Calculated properties

At the r2SCAN+rVV10 level, the band of the symmetric N-C stretch of CH3 bonded to N (2 modes per cell) at the reacting site after the step N-H* + HfCp(NMe2)3 → N-Hf(C5H5)(NMe2)2* + HNMe2 on NH2/NH-terminated β-Si3N4(0001) (6.0 NH2 nm⁻², 6.0 NH nm⁻²) (A_cell = 1.5 nm²) (remark: the product may have lower forms) shows an average length of the stretching bonds of 1.452 Å, a Cartesian harmonic force constant k coupling the two atoms along their bond of 19.8 eV/Å² and a weight of the assigned motion in the band of 76 %.
At the rev-vdW-DF2 level, the band of the C-C stretch of CH bonded to two C and Ru (mixed with the bend of CH bonded to two C and Ru; C-C stretch of CH2 bonded to two C; the higher in wavenumber of 2 such; one mode per cell) at the reacting site before the step O-Ru(EtCp)* + N2H4 → O-Ru(NHNH2)* + EtCpH (earlier: Ru(EtCp)(dmpd) binds at O-H and loses dmpd as Hdmpd; dmpd = 2,4-dimethylpentadienyl) on α-cristobalite SiO2(101) surface with 4.9 single silanol groups per nm² (A_cell = 1.6 nm²) shows an average length of the stretching bonds of 1.444 Å.